{"compound": "NH2-functionalized Si(100)-(2×1) with one NH2/H pair on each dimer, identically oriented throughout the row", "system": "reaction N-H* + GaMe3 → N-GaMe2* + CH4 (first ligand exchange), 1.18 nm² cell", "method": "r²SCAN+rVV10", "change in outward dipole moment per cell from the initial surface to the transition state [e Å]": -0.14, "Hirshfeld charge on the reacting N atom in the transition state [e]": -0.29, "Hirshfeld charge on the reacting H atom in the transition state [e]": 0.05, "Hirshfeld charge on the reacting Ga atom in the transition state [e]": 0.43, "Hirshfeld charge on the reacting C atom in the transition state [e]": -0.23, "change in outward dipole moment per cell from the pre-reaction to the post-reaction surface (any gaseous product removed) [e Å]": -0.18}
{"compound": "H-Ge(100) surface (2×1, 1 H on each dimer atom)", "system": "etch step (*Ge)2GeF2 + HF(g) → (*Ge)GeF3 + *GeH (HF breaking the Ge-Ge back bond; once the site has reacted with 1 HF), 1.28 nm² cell", "method": "r²SCAN+rVV10", "change in outward dipole moment per cell from the initial surface to the transition state [e Å]": -0.11, "Hirshfeld charge on the reacting F atom at the transition state [e]": -0.13, "Hirshfeld charge on the reacting H atom at the transition state [e]": 0.04, "outward dipole moment of the cell with the products adsorbed, relative to the unreacted surface [e Å]": -0.14}
{"compound": "OH-functionalized amorphous SiO2 at 4.1 OH/nm²", "system": "etch step (*O)3SiF + CHF3(g) → (*O)2SiF2 + *OCHF2 (CHF3 breaking the Si-O back bond), at the Si that starts bonded to F at 1.58, O at 1.60, O at 1.61 and O at 1.63 Å, whose 1.63 Å bond breaks, 1.45 nm² cell", "method": "r²SCAN+rVV10", "remark": "one patch of a glass that a learned potential made; one site of one small amorphous model; the reference surface relaxed to a lower form; the saddle may be that of another motion; the surface is metastable, as it has a lower form", "change in outward dipole moment per cell from the initial surface to the transition state [e Å]": 0.26}
{"compound": "β-phase Si3N4 (10-10) surface functionalized with NH2 at 4.5 groups/nm² and NH at 4.5 groups/nm²", "system": "etch step (*N)3Si(NH2) + HF(g) + HF(g) → (*N)2SiF(NH2) + *NH + HF(g) (HF breaking the Si-N back bond, with a second HF as the proton's relay), 1.32 nm² cell", "method": "r²SCAN+rVV10", "change in outward dipole moment per cell after the reaction step and removal of any gaseous product, relative to the surface before the step [e Å]": 0.00}